Formula & Space group & Functional & Volumetric mass density [g/cm3] & ΔE vs. competing phases [meV atom⁻¹] & E$_{coh}$ per atom [eV/atom] \\
\hline
InTeBr & P3m1 & r2SCAN+rVV10 & 4.83 & 37 & 2.86 \\